Simulation summary

1. V2Co3 in I4/mmm, at 4 GPa: r2SCAN cell length a 2.523 angstrom, lattice parameter c 17.65 angstrom, ρ<sub>calc</sub> 8.238 g/cm^3, average nearest-neighbor distance ⟨d<sub>NN</sub>⟩ 2.449 angstrom, minimum distance from V to its nearest neighbors 2.486 angstrom, largest V–ligand distance in the first coordination shell 2.594 angstrom
2. RuNi2Cu in P-6m2, -1.5% uniaxial strain along [1-100]: r2SCAN cell length a 2.552 angstrom, lattice parameter c 8.128 angstrom, ρ<sub>calc</sub> 10.10 g/cm^3, average nearest-neighbor distance ⟨d<sub>NN</sub>⟩ 2.508 angstrom, minimum distance from Ru to its nearest neighbors 2.522 angstrom, largest Ru–ligand distance in the first coordination shell 2.595 angstrom